Calculated properties

formula, system, functional, remark, result
interstitial O in a stack of monoclinic HfO2(010) sandwiched between TiN(001) electrodes, "interface 2, 2.1 Å from the electrode's surface plane, 9.4×10¹³ /cm²", r²SCAN, one site in one model; the defect moves or rebonds away from this site; includes another atom's leaving its site, "number of electrons donated to the metal gate by the defect, Bader partitioning -0.04; distance from the O atom to its nearest bonded neighbour, Hf 2.1 Å; oxygen Bader charge -1.37 e"
interstitially incorporated nitrogen in a W(001)/Hf0.5Zr0.5O2 (orthorhombic)/W(001) trilayer, "interface 1, 1.5 Å from the electrode's surface plane, 7.5×10¹³ /cm²", HSE, one site in one model, "number of electrons donated to the metal gate by the defect, Bader partitioning -1.27; nitrogen Bader charge -1.67 e"
interstitial B in a stack of amorphous SiO2 between Mo(110) electrodes with 1.8 more O per nm², "1.7 Å from the electrode's outer plane at interface 1, 8.9×10¹³ per cm²", LAK, one site in one model, "number of electrons donated to the metal gate by the defect, Bader partitioning 0.54; boron Bader charge 1.16 e"
"interstitial H in a metal/insulator/metal stack of amorphous SiO2 between Ru(0001) electrodes, with 1.1 more O per nm²", "interface 1, 1.1 Å from the electrode's surface plane, 10.5×10¹³ /cm²", GGA-PBEsol, one site in one model, "number of electrons donated to the metal gate by the defect, Bader partitioning -0.23; hydrogen Bader charge -0.24 e"